DFT results

PBEsol run on TaVN2 (space group Imm2), -3% uniaxial strain along [010] (remark: doubtful) finished: electronic density of states near the Fermi level (within about 0.2 eV) = 0.123 states/eV per atom
PBEsol run on TeSe5 (space group C2), +1.5% biaxial strain in the (010) plane, other dimensions held finished: strain energy per atom = 3.003 meV/atom, mean in-plane stress σ∥ (positive = tensile) = 1.309 GPa
AM05 run on RuIrSi4 (space group P4/mmm), on the lattice of RuCoSi4 finished: electronic density of states near the Fermi level (within about 0.2 eV) = 0.527 states/eV per atom
PET-MAD-S 1.6 (machine-learned potential) run on Ga3AlSb4 (space group Amm2), +1% uniaxial strain along [010] finished: mean atomic volume = 29 Å^3/atom
PBE run on Ti2OTeCl2 (space group Pmm2) (remark: doubtful: it includes the strain energy of another functional's geometry) finished: formation enthalpy = -1.5 eV per atom
r²SCAN run on Sn5Cu3O8 (space group P4mm) (remark: doubtful: it includes the strain energy of another functional's geometry) finished: formation enthalpy = -1.0 eV per atom
PBEsol run on Cd2GaTaP4 (space group Pmm2), on the lattice of Cd2GaTaAs4 (remark: without LO-TO splitting) finished: top zone-centre optical mode = 364 cm⁻¹
PBE+D3(BJ) run on GaB5N5P (space group Amm2) (remark: doubtful) finished: harmonic average of the effective mass of holes over crystal directions = 0.426 m₀